Calculations on Co2GaGe (Fm-3m) with rSCAN (remark: doubtful: it includes the strain energy of another functional's geometry) yield a formation energy of -0.09 eV per atom.

Calculations on CrBiS2 (R-3m) with r2SCAN+rVV10 (remark: doubtful: it includes the strain energy of another functional's geometry) yield a formation energy of -0.83 eV per atom.